| Crystal | Symmetry | System | Theory | Remark | Mean electron effective mass [electron masses] |
|---|---|---|---|---|---|
| tungsten molybdenum sulfide W<sub>3</sub>MoS<sub>8</sub> | #44 | +1.6% biaxial strain in the (010) plane | PBE+D3(BJ) | - | 0.56 |
| Ge<sub>3</sub>Zr<sub>2</sub>TiO<sub>9</sub> | #38 | - | r²SCAN+rVV10 | doubtful | 2.10 |
| tungsten molybdenum sulfide WMo<sub>3</sub>S<sub>8</sub> | #44 | - | DFT-PBEsol | doubtful | 0.60 |
| ScSbSeTe<sub>2</sub> | #11 | -4.5% biaxial strain in the (001) plane | DFT-PBEsol | doubtful | 0.62 |
| zircon-type LuVO<sub>4</sub> | #141 | +4.5% uniaxial strain along [001] | DFT-PBEsol | - | 1.14 |
| thallium cadmium tin telluride Tl<sub>2</sub>CdSnTe<sub>4</sub> | #121 | -0.75% uniaxial strain along [110] | DFT (LDA) | doubtful: the gap is so narrow that the bands may be inverted | 0.16 |
| Ge<sub>2</sub>SeTe | - | ultrathin sheet, +1% biaxial strain in its plane | rev-vdW-DF2 | doubtful | 0.17 |
| lead tin titanium oxide Pb<sub>2</sub>SnTiO<sub>6</sub> | #99 | - | DFT-PBE | doubtful | 0.79 |